Computed values

When Pb$_{3}$CdBi (P2$_{1}$/m, No. 11) is calculated with PBEsol, the cell volume per atom is 28.9 Å³/atom.
We ran SG4 on NiCu7 (I4/mmm) and found that its min. optical phonon freq. at Γ (imag. as negative) is 134.4 cm⁻¹.